DFT results

Cu4CaAs2 (R-3m); r²SCAN + SOC (remark: The undoped crystal's own electrons and holes change the coefficient by 10 μV/K or more up to 10²¹ per cm³ at 300 K, up to 10²¹ at 600 K and up to 10²¹ at 900 K, and the second set's often at heavier doping and lower temperature too. Those values, of which some even have their sign reversed, hang on the overlap, and on giving electrons and holes the same relaxation time. r2SCAN can close a real gap. HSE06 gives these bands no gap); Seebeck coefficient S (undoped, DOS scattering, 300 K) -15 uV/K; Seebeck coefficient S (undoped, DOS scattering, 600 K) -29 uV/K; Seebeck coefficient S (undoped, DOS scattering, 900 K) -38 uV/K
H6O2ZrF6 (C2/c); HSE06; ε∞ 2.18; n 1.48; birefringence δ 0.051; reflectance in the transparent region below the gap 0.037; electronic contribution to the polarizability 9.10 Å³ per formula unit
SnCdCu2Te3Se (Cm), holes; r²SCAN + SOC (remark: The undoped crystal's own electrons and holes change the coefficient by 10 μV/K or more up to 10¹⁹ per cm³ at 300 K, up to 10²⁰ at 600 K and up to 10²⁰ at 900 K, and the second set's often at heavier doping and lower temperature too. Those values, of which some even have their sign reversed, hang on the gap, and on giving electrons and holes the same relaxation time. r2SCAN usually makes a gap too narrow. HSE06 gives these bands a gap of 0.51 eV); maximum S²σ/τ at 300 K 5.7 ×10¹⁰ W/(m K² s); maximum S²σ/τ at 600 K 22 ×10¹⁰ W/(m K² s); maximum S²σ/τ at 900 K 43 ×10¹⁰ W/(m K² s)
boron thiophosphate (BPS4) (I222); r²SCAN and r²SCAN+rVV10; largest linear electro-optic coefficient 2.30 pm/V; maximum n³r 16.5 pm/V; maximum n³r/ε with ε along the applied field 3.05 pm/V
IrRuMg4Ge2 (P-6m2); PBEsol + SOC; phonon energy ħω below which 50% of the resistivity ρ(77 K) arises 9.6 meV
CaBaTe4 (P4/nbm); HSE06 + SOC; undoped thermopower at 600 K with ∇T along a 29 uV/K; undoped thermopower at 900 K with ∇T along a 10 uV/K; thermoelectric power of the undoped crystal parallel to the c axis at 600 K 104 uV/K; thermoelectric power of the undoped crystal parallel to the c axis at 900 K 26 uV/K
Ag2SrS2 (P-3m1), n-type carriers; HSE06 + SOC; Seebeck coefficient S at T = 900 K and doping concentration 1e+18 cm⁻³ -441 uV/K; Seebeck coefficient S at T = 900 K and doping concentration 1e+19 cm⁻³ -249 uV/K; Seebeck coefficient S at T = 900 K and doping concentration 1e+20 cm⁻³ -95 uV/K
InBi3S6 (Cmc2_1); r²SCAN and r²SCAN+rVV10; highest longitudinal-optic (LO) polar mode frequency 348 cm^-1
lanthanum calcium oxyborate (Ca4LaO(BO3)3) (Cm); r2SCAN; elastic modulus c44 33.0 GPa; elastic modulus c55 40.3 GPa; elastic modulus c66 48.8 GPa; elastic modulus c15 -2.1 GPa; elastic modulus c25 1.0 GPa; elastic modulus c35 5.6 GPa
PdNiCsF5 (Imma); r²SCAN+U; average self-force constant of Cs 37 N/m; average self-force constant of Ni 223 N/m; average self-force constant of Pd 385 N/m; average self-force constant of F 124 N/m
PtSiSb (P2_1/c), at 300 K; r2SCAN; 50% thermal conductivity accumulation frequency 61 cm^-1; 90% thermal conductivity accumulation frequency 104 cm^-1
Cu2Bi2O2TeS (P4mm); r2SCAN (remark: signs depend on the cell's orientation); e15 coefficient 0.81 C m⁻²; e31 coefficient 0.85 C m⁻²; e33 coefficient 1.50 C m⁻²
GaCdSbTe (R3m); r²SCAN+rVV10; average volume per atom 31.3 Å^3/atom
CsSc5S8 (C2/m); r2SCAN; u_rms(Cs) along a at 298 K 0.211 Å; square root of the b-axis mean-square displacement of Cs at 298 K 0.122 Å; 298 K rms displacement ⟨u_c²⟩^(1/2) of cesium atoms 0.176 Å; u_rms(Sc) along a at 298 K 0.093 Å; square root of the b-axis mean-square displacement of Sc at 298 K 0.086 Å; 298 K rms displacement ⟨u_c²⟩^(1/2) of scandium atoms 0.095 Å
RuV5Si2 (P-4m2); r2SCAN; total e–ph coupling constant 0.41; relative contribution of the three lowest phonon branches to λ 10 %; Tc 0.76 K; superconducting critical temperature Tc (anisotropic calculation) 0.79 K; McMillan Tc 0.84 K; Allen-Dynes superconducting critical temperature 0.85 K
CdMgS2 (P-4m2); r2SCAN (remark: signs depend on the cell's orientation); e15 coefficient -0.29 C m⁻²; e31 coefficient -0.32 C m⁻²